Calculated properties

Formula; Case; Theory; net moment change per monovacancy (ΔM_vac) [Bohr magnetons]
CsCl-type GaRh; Vac_{Ga}[0]; r²SCAN; 0.00